Computed values

monoclinic Ca3Pd2Si4 (C2/m, #12)
functional: r2SCAN
calculated Eg: 0.00 eV

hexagonal SrSn3O4 (P-62c, #190)
functional: GW (G₀W₀@r²SCAN)
calculated Eg: 2.92 eV